DFT-r2SCAN gives aluminum nitride in No. 216 (sheared along [11-2] on (111), cell otherwise free to relax) a true shear stress at a shear strain of 42% of 10.9 GPa.

RPBE predicts that beryllium selenide in No. 216 (sheared along [11-2] on (111), cell otherwise free to relax) has a true shear stress at a shear strain of 42% of 8.81 GPa, a true shear stress at a shear strain of 43% of 8.82 GPa, a true shear stress at a shear strain of 43.8% of 8.83 GPa and a true shear stress at a shear strain of 44.6% of 8.66 GPa.

DFT-r2SCAN gives tantalum trialuminide in No. 139 (tI8 D0₂₂, shear loading on (001) toward [110], all other stresses relaxed) (remark: past the first instability in r2SCAN) a true shear stress at a shear strain of 21% of 17.6 GPa, a true shear stress at a shear strain of 24.5% of 17.8 GPa, a true shear stress at a shear strain of 28% of 17.6 GPa, a true shear stress at a shear strain of 31.5% of 17.5 GPa and a true shear stress at a shear strain of 35% of 17.0 GPa.

DFT-PBEsol predicts that ruthenium dioxide in No. 136 (rutile-type structure, shear on (110) along [001], other stresses relaxed) has a true shear stress at a shear strain of 21% of 23.3 GPa and a true shear stress at a shear strain of 24.5% of 26.4 GPa.

DFT-r2SCAN gives an ordered alloy with Si substituting for 1 of 8 Ga atoms in gallium arsenide in No. 216 (neutral Ga7SiAs8 supercell, space group F-43m, (111)[11-2] shear, all other stress components relaxed) a true shear stress at a shear strain of 42% of 5.71 GPa, a true shear stress at a shear strain of 43.8% of 5.73 GPa and a true shear stress at a shear strain of 44.6% of 5.69 GPa.

DFT-r2SCAN gives aluminum antimonide in No. 216 (sheared along [11-2] on (111), cell otherwise free to relax) a true shear stress at a shear strain of 42% of 4.33 GPa and a true shear stress at a shear strain of 45.5% of 4.18 GPa.

DFT-r2SCAN predicts that GaSb in F-43m (in shear on (110) along [1-10], other stresses relaxed) has a true shear stress at a shear strain of 21% of 4.17 GPa, a true shear stress at a shear strain of 24.5% of 4.40 GPa, a true shear stress at a shear strain of 28% of 4.56 GPa, a true shear stress at a shear strain of 31.5% of 4.55 GPa, a true shear stress at a shear strain of 35% of 4.52 GPa and a true shear stress at a shear strain of 38.5% of 4.45 GPa.

DFT-r2SCAN predicts that an ordered alloy with Sc substituting for 1 of 6 Ga atoms in gallium nitride in No. 186 (B4 parent lattice, cell formula Ga5ScN6, cell symmetry P31m, total charge 0, shear plane (10-10), shear direction [-12-10], all other stresses zero) has a true shear stress at a shear strain of 1.4% of 1.25 GPa, a true shear stress at a shear strain of 3.5% of 3.07 GPa, a true shear stress at a shear strain of 7% of 5.96 GPa, a true shear stress at a shear strain of 10.5% of 8.59 GPa, a true shear stress at a shear strain of 14% of 10.9 GPa and a true shear stress at a shear strain of 17.5% of 12.6 GPa.

DFT-r2SCAN gives magnesium aluminate in No. 227 (spinel structure, shear on (111) along [11-2], other stresses relaxed) (remark: past the first instability in r2SCAN) a true shear stress at a shear strain of 35% of 15.8 GPa, a true shear stress at a shear strain of 38.5% of 18.4 GPa, a true shear stress at a shear strain of 42% of 21.1 GPa, a true shear stress at a shear strain of 45.5% of 23.5 GPa, a true shear stress at a shear strain of 49% of 25.0 GPa and a true shear stress at a shear strain of 50.7% of 24.9 GPa.